Computed values

Q: What does N12-SX give for ordered PbS0.8Te0.2(100) surface [Immm, No. 71] (8.5-Å-thick slab)?
A: The EA is 3.04 eV.

Task: estimate the TM result for BaGaSbF(100) surface [P4/nmm, No. 129] (9.6-Å-thick slab).
Answer: EA 3.10 eV

Task: estimate the r2SCAN+rVV10 result for KLiS(100) surface [P4/nmm, No. 129] (12.8-Å-thick slab).
Answer: EA 1.31 eV

Q: What does r2SCAN meta-GGA give for CuCd2InS4(100) surface [I-42m, No. 121] (8.5-Å-thick slab)?
A: The EA is 3.92 eV.

Q: What does DFT-LDA give for the (11-20) surface of Rb2HfF6 [P-3m1] (12.2 Å film)?
A: The EA is 1.69 eV.

Task: estimate the r2SCAN meta-GGA result for baddeleyite-type HfO2(100) surface (5.0-Å-thick slab).
Answer: EA 3.48 eV
Experimentally, HfO2 (phase not stated) has an electron affinity of 2.7 eV.

Q: What does r2SCAN meta-GGA give for 4H-SiC(10-10) surface (slab thickness 10.7 Å, H-passivated)?
A: The EA is 2.20 eV.

Task: estimate the r2SCAN+rVV10 result for double perovskite La2NiPtO6(010) surface (11.3-Å-thick slab).
Answer: EA 5.16 eV